Crystal, Space group, System, Theory, Electron affinity [eV]
cubic strontium hexafluorogermanate, "Fm3̄m, cubic", "(110) slab, 8.9 Å film", N12, 3.16